Simulation summary

## O5TeZn2 (#15)
r²SCAN results
depth of the self-trapped hole's level: 1.45 eV
hole self-trapping energy: 0.426 eV

## Ba2O5Y2 (#55)
r²SCAN results
depth of the self-trapped hole's level: 1.64 eV
hole self-trapping energy: 0.66 eV

## Cs2SnO12H6 (P-3)
r²SCAN+rVV10 results
depth of the self-trapped hole's level: 3.04 eV
hole self-trapping energy: 1.143 eV

## BaN8OSi6 (#44)
r²SCAN results
depth of the self-trapped hole's level: 1.42 eV
hole self-trapping energy: 0.46 eV